{"formula": "C20H17ClN2O4", "sg": "P1", "xc": "r2SCAN+SOC", "valence-band spin splitting [meV]": 0.00, "energy separation of the spin-split conduction bands [meV]": 0.00}
{"formula": "Pb3S2Cl2", "sg": "C2/m", "xc": "r2SCAN+SOC", "valence-band spin splitting [meV]": 0.00, "spin-splitting parameter α of the valence band [eV Å]": 0.00, "energy separation of the spin-split conduction bands [meV]": 0.00, "spin-splitting coefficient αCB [eV Å]": 0.00}
{"formula": "LuBiO3", "sg": "No. 62", "xc": "r2SCAN+SOC", "valence-band spin splitting [meV]": 0.00, "spin-splitting parameter α of the valence band [eV Å]": 0.00, "energy separation of the spin-split conduction bands [meV]": 0.00, "spin-splitting coefficient αCB [eV Å]": 0.00}
{"formula": "Lu2Ge2O7", "sg": "No. 2", "xc": "r2SCAN+SOC", "valence-band spin splitting [meV]": 0.00, "spin-splitting parameter α of the valence band [eV Å]": 0.00, "energy separation of the spin-split conduction bands [meV]": 0.00, "spin-splitting coefficient αCB [eV Å]": 0.00}
{"formula": "BaSn2Te3", "sg": "No. 164", "xc": "r2SCAN+SOC", "valence-band spin splitting [meV]": 0.00, "spin-splitting parameter α of the valence band [eV Å]": 0.00, "energy separation of the spin-split conduction bands [meV]": 0.00, "spin-splitting coefficient αCB [eV Å]": 0.00}
{"formula": "Ca2Sb2S5", "sg": "No. 14", "xc": "r2SCAN+SOC", "valence-band spin splitting [meV]": 0.00, "spin-splitting parameter α of the valence band [eV Å]": 0.00, "energy separation of the spin-split conduction bands [meV]": 0.00, "spin-splitting coefficient αCB [eV Å]": 0.00}
{"formula": "CsCuTe", "sg": "No. 12", "xc": "r2SCAN+SOC", "valence-band spin splitting [meV]": 0.00, "spin-splitting parameter α of the valence band [eV Å]": 0.00, "energy separation of the spin-split conduction bands [meV]": 0.00, "spin-splitting coefficient αCB [eV Å]": 0.00}
{"formula": "C8H11N3O4", "sg": "No. 4", "xc": "r2SCAN+SOC", "valence-band spin splitting [meV]": 0.00, "energy separation of the spin-split conduction bands [meV]": 0.00}
{"formula": "Ca(PF6)F", "sg": "No. 2", "xc": "r2SCAN+SOC", "valence-band spin splitting [meV]": 0.00, "spin-splitting parameter α of the valence band [eV Å]": 0.00, "energy separation of the spin-split conduction bands [meV]": 0.00, "spin-splitting coefficient αCB [eV Å]": 0.00}
{"formula": "BaLuGe4N7", "sg": "No. 186", "xc": "r2SCAN+SOC", "valence-band spin splitting [meV]": 0.00, "energy separation of the spin-split conduction bands [meV]": 0.00}
{"formula": "BSeF", "sg": "No. 6", "xc": "r2SCAN+SOC", "valence-band spin splitting [meV]": 11, "spin-splitting parameter α of the valence band [eV Å]": 0.40, "energy separation of the spin-split conduction bands [meV]": 0.00}
{"formula": "Y2CS", "sg": "No. 194", "xc": "r2SCAN+SOC", "valence-band spin splitting [meV]": 0.00, "spin-splitting parameter α of the valence band [eV Å]": 0.00, "energy separation of the spin-split conduction bands [meV]": 0.00, "spin-splitting coefficient αCB [eV Å]": 0.00}